Simulation summary

According to HSE06, D019 Fe3Ga has a total spin magnetic moment of the cell of 48.14 μ_B and a max. atomic spin moment ms of 2.866 μ_B. As measured, Fe3Ga (Fm-3m) has an ordered moment of 1.5 μB (for Fe, 298 K, site A). According to r2SCAN+rVV10, the (110) facet of Co3CuAl4 (space group P2/m, monoclinic) (film thickness 11.5 Å) has a specific surface energy of 2.24 J/m2. At the PBEsol level, the (100) facet of NaZnAsO4 (space group I-4, tetragonal) (film thickness 10.2 Å) shows an electron affinity of 4.33 eV. According to HSE06, BaAgCuAs2 (space group P4/nmm, tetragonal) has a mean density of states in a window of roughly ±0.4 eV centred on EF of 0.291 states/eV per atom. At the HSE03 level, the (010) surface of InGaAl3Sb5 (space group Cm) (4.4 Å film) shows a computed bandgap energy of 1.75 eV. At the HSE06 level, the (010) facet of Zr3MoC2N2 (space group Cm, monoclinic) (film thickness 4.8 Å) (remark: doubtful: it includes the strain energy of another functional's geometry) shows a specific surface energy of 2.86 J/m2. According to HSEsol, the (001) facet of CaZnSn (space group Pnma, orthorhombic) (film thickness 4.0 Å) has a computed Eg (direct) of 0.806 eV. According to WC, a Ca dopant on an In site (Ca_In) (site 2 of 2) in InSb-IV (space group Cmcm, orthorhombic) (Ca doping level: 16.7%) has a mean density of states in a window of roughly ±0.4 eV centred on EF of 0.380 states/eV per atom.